Computed values

DFT-PBE predicts that the (010) surface of WCrGe2Si2 (Amm2) (9.1 Å film) (remark: doubtful) has a surface energy γ of 1.8 J/m2. DFT-PBEsol gives C1 Si4 Sn1 (Cm, monoclinic) a N(E) within ~0.4 eV of E$_F$ of 0.186 states/eV per atom. DFT-PBEsol predicts that Ag2 Ir1 Pt1 (Pmm2, orthorhombic) (remark: doubtful: it includes the strain energy of another functional's geometry) has a mixing energy relative to IrAg and PtAg in the P$\bar{6}$m2 structure of 23.04 meV/atom. DFT-PBEsol predicts that Mg1 O2 Zn1 (R$\bar{3}$m, rhombohedral) has a cell length a of 3.006 angstrom, a length of lattice vector c of 14.61 angstrom, a ρ of 5.303 g/cm3, an average nearest-neighbor distance of 2.111 angstrom and a minimum interatomic distance of 2.102 angstrom. PBE+D3(BJ) predicts that a sheet of TaTe2 (P63/mmc) (2 layers) (remark: doubtful) has an electron work function of 5.0 eV. DFT-PBEsol predicts that the Cr1 N3 Sr3(0001) surface (P6$_3$/m, hexagonal) (d$_{slab}$ = 5.3 Å) (remark: doubtful: it includes the strain energy of another functional's geometry) has a surface energy γ of 0.7 J/m2. rev-vdW-DF2 predicts that chlorine incorporated on the selenium sublattice (Cl$_{\mathrm{Se}}$) (next to 3 Bi and 3 Sb) in Bi1 Sb1 Se4 Sn1 (R3m, rhombohedral) (substituted fraction x = 1/16) has a cell length a of 4.155 angstrom, a length of lattice vector c of 39.51 angstrom, a mean dopant–neighbour distance over the 6 closest atoms of 3.109 angstrom and a relative change in volume per atom of 0.502 %. DFT-PBEsol predicts that the O3 Y2(0001) surface (R$\bar{3}$c, rhombohedral) (d$_{slab}$ = 12.5 Å) has an average nearest-neighbor distance of 2.171 angstrom, a separation of the film's two opposite outermost atomic planes of 11.10 angstrom and a minimum interatomic distance of 2.053 angstrom.